First-principles data

With rev-vdW-DF2, we obtain for adsorbed SiCl4 on tetragonal MoSi2(112) (Si termination, 6.5 Br/nm² preadsorbed) (surface cell area 1.24 nm²) (remark: the surface itself rearranges; the layer has a lower arrangement that the search missed) a maximum Cl-Si bond length within the adsorbate of 2.04 Å.